Simulation summary

* gaseous SiCl(OMe), name: chloro(methoxo)silicon: PBE0-D3(BJ)//ωB97X-D3(BJ) (remark: not checked against measurements) ionisation energy (vertical) 9.62 eV, AIE 8.99 eV, EA_adiab 0.55 eV, VDE of the anion 1.01 eV
* amorphous Si3N4 film surface with NH2 and NH site densities of 4.3 and 4.3 nm⁻², respectively, reaction RuO4 → RuO4* (in which the surface's Si-N bond parts) at a full inhibitor layer of CF3COOH (bound by CF3COOH + NH2* → C2O2F3* + NH3; 3.4 per nm²), less one molecule per cell,, simulation cell cross-section 1.16 nm²: HSE06-D3(BJ)//r²SCAN+rVV10 (remark: not checked against measurements; a lower path may exist; a structure isn't fully relaxed; from a constrained structure, not a true saddle; its edge-sharing tetrahedra may be unusually reactive; one patch of a glass that a learned potential made; the slab has a lower form) ΔE‡ relative to the separated reactants 3.50 eV, E_a from the adsorbed state 4.10 eV, ΔE_TS = E_TS(with inhibitor) − E_TS(without inhibitor), best site on each surface 2.95 eV
* AlN(0001) with 75% of the surface Al atoms bearing NH2 and 25% bearing NH3, reaction N-H* + Ru(tmm)(CO)3 → N-Ru(CO)3(tmm·H)* (with one of the surface's NH2 pulled off it and onto the Ru in the product's settled form, so that the unit has no bond to the surface; Ru(tmm)(CO)3 = tricarbonyl(trimethylenemethane)ruthenium), 1.00 nm² surface unit cell, gas-phase pressure of 10 Pa: transition-state theory on ωB97M-V//r²SCAN+rVV10 (remark: r2SCAN+rVV10 missed its lab check on sticking probabilities; a lower path may exist; a product has no bond to the surface, and might desorb; other bonds change too; the polar slab has an unscreened field; the product can fall back, so it assumes a further step that takes 1 s; with estimated vibrations) log10(r_net / s⁻¹) per site at 150 °C, competing reactions neglected -30.2, log10(r_net / s⁻¹) per site at 250 °C, competing reactions neglected -26.9, log10(r_net / s⁻¹) per site at 350 °C, competing reactions neglected -24.6, log10(r_net / s⁻¹) per site at 450 °C, competing reactions neglected -22.9
* NHN/Ir(211) adsorption system: r²SCAN+rVV10//rev-vdW-DF2 (remark: the same calculation in rev-vdW-DF2 missed its lab check) formation energy relative to NH3(g) and H2(g) 1.03 eV
* TiN (titanium nitride) in Fm-3m, #225, Ni replacing Ti at the metal-centered coherent twin boundary (cations on the twin plane), (111),: r²SCAN Q_Bader(Ni), site nearest the fault plane 0.67 e, nearest-neighbor distance of Ni on the site nearest the fault plane 2.053 Å, Bader charge of Ni far from the fault 0.59 e, shortest bond length of Ni in the bulk-like region away from the fault 1.937 Å, relaxation volume at a bulk-like site far from the fault plane 0.8 Å3
* amorphous SiO2 with 4.1 OH/nm², bis(ethylbenzene)molybdenum adsorbed on a full inhibitor layer of butylphosphonic acid (bound by BuPO3H2 + OH* → PC4H10O3* + H2O; 3.4 per nm²), less one molecule per cell,, 1.45 nm² surface unit cell, gas-phase pressure of 10 Pa: transition-state theory on r²SCAN+rVV10 (remark: not checked against measurements; a better pose may have been missed; one patch of a glass that a learned potential made; the slab has a lower form; with estimated vibrations) log10 of the equilibrium fractional coverage by the intact molecule at 250 °C, ignoring reactions -7.0
* HfO2 in the polar orthorhombic Pca2_1 phase, (001) film, ε_biax = -1%, homogeneous ferroelectric switching with a tetragonal intermediate structure: r²SCAN+rVV10 (remark: not checked against measurements) ferroelectric switching barrier 89.5 meV per formula unit, half of the polarisation reversal 2P_s along the c-axis 57.2 μC/cm²
* the gas-phase protolysis Zn(CH3)2 + HCl → Zn(CH3)Cl + CH4: ωB97X-D3(BJ) Zn-Cl distance (new bond, first product) 2.11 Å, Zn–Cl Mayer bond order in the first product (new bond) 1.02, partial atomic charge (Hirshfeld) on Zn in product 1 0.51 e, interatomic distance R(H-C) of the newly created bond in the second product 1.10 Å, MBO of the newly formed H–C bond in product 2 1.00
* ordered Hf0.5Zr0.5O2 in Pc, #7, Vac_Zr, polar orthorhombic phase, Hf and Zr in alternate (001) planes, charge -3, spin 1/2, about C1 symmetry, nucleus: Hf with 7 O at 2.01 to 2.31 Å, 4.17 Å from the atom with the most spin: DD-PBE0 on HSE06 geometries (remark: this charge is never the stable one; the isotropic part lacks core polarization) ¹⁷⁷Hf Fermi contact hyperfine interaction 18.2 MHz, b(¹⁷⁷Hf) in A∥ = a + 2b 3.25 MHz
* otherwise bare Si(001)-2×1 with a single-atomic-layer Ge termination, reaction SiCl3* → SiCl2* + Cl* (decomposition of an adsorbed fragment; the group's Cl moves to a surface Ge atom that is two bonds from its site, and its Si atom bonds to a surface Ge atom that is two bonds from its site) at the two atoms of one dimer (Ge-SiCl3 and Ge-Cl), periodic surface cell, 2.36 nm²: transition-state theory on RPBE//r²SCAN+rVV10 (remark: r2SCAN+rVV10 missed its lab check on barriers; a state with two lone dangling bonds may have a lower, spin-polarized form) log10 of the rate constant in s⁻¹ at 400 °C 3.7, log10 of the rate constant in s⁻¹ at 600 °C 5.9, log10 of the rate constant in s⁻¹ at 800 °C 7.2, log10 of the rate constant in s⁻¹ at 1000 °C 8.2
* unpassivated monoclinic WO3(001) surface, reaction MoO2Cl2 → MoO2Cl* + Cl* (dissociative adsorption), periodic surface cell, 1.08 nm²: r²SCAN+rVV10 (remark: this method missed its lab check on barriers) activation barrier from the adsorbed state 0.41 eV, ΔE_TS with reactants at infinite separation as reference -0.81 eV, activation energy for the back reaction 0.11 eV, energetic span δE, max(E_j − E_i) with state j after state i 0.41 eV
* a-InGaZnO4, Zn atom (neighbours O at 1.94, 1.97 and 1.98 Å; H at 1.62 Å; nearest metal Ga at 2.91 Å; 1.62 Å from the defect) at interstitial H (charge -1; as H on metal; nearest metals Zn at 1.6 Å, Ga at 1.7 Å, Zn at 3.0 Å, Zn at 3.2 Å and Ga at 3.3 Å): r²SCAN ΔSCF (remark: not checked against measurements; a learned potential made the glass; usually not the lowest form at this charge; without the cell's charged background, about 0.2 eV higher per unit of positive charge) Zn 2p core-level shift (CLS) from the mean Zn binding energy in the pristine film -0.01 eV
* Zn at the coincidence interface of Cu(111) with Ta-terminated trigonal Ta2N(0001), substituting on the most open Cu site, one solute atom per 0.72 nm², matched at 13:9 surface cells, rotated by 13.9°, Ta2N strained by -1.2% and -1.2%: r²SCAN (remark: not checked against measurements; an idealized interface, with no sites tried inside the Ta2N) energy change on moving the solute from a substitutional site in bulk Cu to the segregation site 0.03 eV
* gas-phase reaction SiBr3CH3 → SiBr2CH3 + Br: CCSD(T)//PBE0-D3(BJ) (remark: not checked against measurements) 298 K enthalpy of reaction 385.1 kJ/mol
* Cu2O(100) slab with 5.6 bridge-bonded OH per nm² (native Cu oxide model), reaction Ru(EtCp)(dmpd) → C14H19Ru* + H* (by C-H scission; Ru(EtCp)(dmpd) = (2,4-dimethylpentadienyl)(ethylcyclopentadienyl)ruthenium), simulation cell cross-section 1.43 nm²: rev-vdW-DF2//r²SCAN+rVV10 (remark: not checked against measurements) final-state energy with products adsorbed, relative to reactants at infinite separation 0.21 eV
* an extra Mo atom in amorphous Ga2O3, charge +4, mean over cells: HSE06 on r²SCAN geometries (remark: not checked against measurements; a learned potential made the glass; a saddle is unconfirmed; a lower path may be missing) migration barrier over 10 Å from the lowest-energy site 5.25 eV